First-principles data

1. Ir₆Ru₅Mn in Cmmm, No. 65: r2SCAN states at the Fermi level 0.88 per eV per atom
2. In₂Te₂S in Imm2, No. 44: r2SCAN with spin–orbit coupling valence split off energy 0.50 eV, valence spin splitting 2 meV, valence spin splitting coefficient α 0.13 eV Å, conduction spin splitting 25 meV, conduction spin splitting coefficient α 0.85 eV Å
3. Pd₅Ti₆Sb in Cmmm, No. 65: r2SCAN formation energy -0.5 eV/atom
4. Fe13Pt3 in Amm2: r2SCAN nearest neighbours (Fe–Fe) 2.43 Å, nearest neighbours (Fe–Pt) 2.50 Å
5. Zn₃PtCa₄ in Pmm2, No. 25: r2SCAN states at the Fermi level per eV per atom of its element (Ca 3d) 0.61, states at the Fermi level per eV per atom of its element (Pt 5d) 0.14, states at the Fermi level per eV per atom of its element (Zn 3d) 0.007
6. TiBi₃Ag₃S₈ in R3̄m, No. 166: r2SCAN elastic constant (C11) 114 GPa, elastic constant (C12) 43.8 GPa, elastic constant (C13) 42.9 GPa, elastic constant (C33) 72.2 GPa, elastic constant (C44) 10.6 GPa, elastic constant (C14) -2.7 GPa
7. vanadium tetraphosphide in C2/c, No. 15: r2SCAN gap slope with pressure -62.8 meV/GPa, calculated gap slope with log volume 4.92 eV, calculated least direct gap slope with log volume 3.18 eV, log moment slope with log volume 2.24, hydrostatic bulk modulus 78.2 GPa
8. UH2Te in Pmmn: r2SCAN mean Bader basin volume (U) 19.2 Å³, mean Bader basin volume (H) 5.8 Å³, mean Bader basin volume (Te) 30.5 Å³